DFT results

MgAgZn (space group P-6m2, no. 187)
functional: r2SCAN
lightness in the CIE L*a*b* color space: 86
color coordinate a*: 0.00
CIELAB yellow-blue coordinate b*: -5
chroma in the CIE L*a*b* colour space: 5

Ta6RhPd (space group Pm-3)
functional: r2SCAN
lightness in the CIE L*a*b* color space: 84
color coordinate a*: -1
CIELAB yellow-blue coordinate b*: -3
chroma in the CIE L*a*b* colour space: 3

CrAlB4 (space group Immm)
functional: r2SCAN
lightness in the CIE L*a*b* color space: 69
color coordinate a*: 1
CIELAB yellow-blue coordinate b*: -2
chroma in the CIE L*a*b* colour space: 2

MnFe15 (space group Pm-3m, no. 221)
functional: r2SCAN
lightness in the CIE L*a*b* color space: 79
color coordinate a*: 2
CIELAB yellow-blue coordinate b*: 3
chroma in the CIE L*a*b* colour space: 4

Mg4PdZn (space group I422, no. 97)
functional: r2SCAN
lightness in the CIE L*a*b* color space: 93
color coordinate a*: -1
CIELAB yellow-blue coordinate b*: 4
chroma in the CIE L*a*b* colour space: 4

CuRhSe4 (space group C2/m, no. 12)
functional: r2SCAN
lightness in the CIE L*a*b* color space: 81
color coordinate a*: 1
CIELAB yellow-blue coordinate b*: 4
chroma in the CIE L*a*b* colour space: 4

ZrFe (space group Pm-3m, no. 221)
functional: r2SCAN
lightness in the CIE L*a*b* color space: 79
color coordinate a*: 0.00
CIELAB yellow-blue coordinate b*: 3
chroma in the CIE L*a*b* colour space: 3

Pd8ZnIn2 (space group C2/m)
functional: r2SCAN
lightness in the CIE L*a*b* color space: 81
color coordinate a*: 1
CIELAB yellow-blue coordinate b*: 4
chroma in the CIE L*a*b* colour space: 4

Sr3Rh3Cu8 (space group Immm)
functional: r2SCAN
lightness in the CIE L*a*b* color space: 78
color coordinate a*: 0.00
CIELAB yellow-blue coordinate b*: 1
chroma in the CIE L*a*b* colour space: 1

BaPtBiSb (space group Cmcm, no. 63)
functional: r2SCAN+rVV10
lightness in the CIE L*a*b* color space: 73
color coordinate a*: 2
CIELAB yellow-blue coordinate b*: 5
chroma in the CIE L*a*b* colour space: 5

Ca2Ir3Ge5 (space group Ibam, no. 72)
functional: r2SCAN
lightness in the CIE L*a*b* color space: 72
color coordinate a*: 2
CIELAB yellow-blue coordinate b*: 3
chroma in the CIE L*a*b* colour space: 3

Pd4GaAl3 (space group R-3m, no. 166)
functional: r2SCAN
lightness in the CIE L*a*b* color space: 72
color coordinate a*: 33
CIELAB yellow-blue coordinate b*: 18
chroma in the CIE L*a*b* colour space: 37

Cu2AgZn2 (space group C2/m, no. 12)
functional: r2SCAN
lightness in the CIE L*a*b* color space: 89
color coordinate a*: 6
CIELAB yellow-blue coordinate b*: 22
chroma in the CIE L*a*b* colour space: 23

ScNbRh2 (space group P4/mmm, no. 123)
functional: r2SCAN
lightness in the CIE L*a*b* color space: 80
color coordinate a*: 0.00
CIELAB yellow-blue coordinate b*: 8
chroma in the CIE L*a*b* colour space: 8

CaFeRuGe2 (space group I-4m2, no. 119)
functional: r2SCAN
lightness in the CIE L*a*b* color space: 74
color coordinate a*: -1
CIELAB yellow-blue coordinate b*: 2
chroma in the CIE L*a*b* colour space: 2

Ba2PtAg3Sn4 (space group P-4m2)
functional: r2SCAN
lightness in the CIE L*a*b* color space: 74
color coordinate a*: 10
CIELAB yellow-blue coordinate b*: 3
chroma in the CIE L*a*b* colour space: 11

Pd6InO8 (space group Fm-3m, no. 225)
functional: r2SCAN
lightness in the CIE L*a*b* color space: 64
color coordinate a*: -1
CIELAB yellow-blue coordinate b*: 3
chroma in the CIE L*a*b* colour space: 3

Dy2Al3Ge4 (space group Cmce, no. 64)
functional: r2SCAN
lightness in the CIE L*a*b* color space: 83
color coordinate a*: 0.00
CIELAB yellow-blue coordinate b*: 1
chroma in the CIE L*a*b* colour space: 1

cherepanovite (rhodium monoarsenide)
functional: r2SCAN
lightness in the CIE L*a*b* color space: 77
color coordinate a*: 0.00
CIELAB yellow-blue coordinate b*: 3
chroma in the CIE L*a*b* colour space: 3

YIn5 (space group Cmmm)
functional: r2SCAN
lightness in the CIE L*a*b* color space: 90
color coordinate a*: 0.00
CIELAB yellow-blue coordinate b*: 0.00
chroma in the CIE L*a*b* colour space: 0.00

MnFe7 (space group Im-3m, no. 229)
functional: r2SCAN
lightness in the CIE L*a*b* color space: 75
color coordinate a*: 1
CIELAB yellow-blue coordinate b*: 1
chroma in the CIE L*a*b* colour space: 1

V2RhIr9 (space group P4/mmm, no. 123)
functional: r2SCAN
lightness in the CIE L*a*b* color space: 87
color coordinate a*: 1
CIELAB yellow-blue coordinate b*: -2
chroma in the CIE L*a*b* colour space: 2

TaMnAl2 (space group P4mm)
functional: r2SCAN
lightness in the CIE L*a*b* color space: 78
color coordinate a*: -1
CIELAB yellow-blue coordinate b*: -3
chroma in the CIE L*a*b* colour space: 3

Y2Co2Ag (space group P4/mbm, no. 127)
functional: r2SCAN
lightness in the CIE L*a*b* color space: 78
color coordinate a*: 0.00
CIELAB yellow-blue coordinate b*: 0.00
chroma in the CIE L*a*b* colour space: 0.00